unsupported (010) nanosheet comprising 5 cationic layers of orthorhombic Pbcn-ZrO2, indexed on a 5.0 × 5.6 × 5.2 Å cell, bare / r2SCAN+rVV10 (remark: not checked against measurements; the Pbcn crystal isn't quite a minimum; it may have no barrier to the lower form; only metastable) / cation Bader charge averaged over cation layer 1 (layer 1 at the face with the higher vacuum level) 2.56 e / cation Bader charge averaged over cation layer 2 (layer 1 at the face with the higher vacuum level) 2.69 e / cation Bader charge averaged over cation layer 3 (layer 1 at the face with the higher vacuum level) 2.69 e / cation Bader charge averaged over cation layer 4 (layer 1 at the face with the higher vacuum level) 2.69 e / cation Bader charge averaged over cation layer 5 (layer 1 at the face with the higher vacuum level) 2.56 e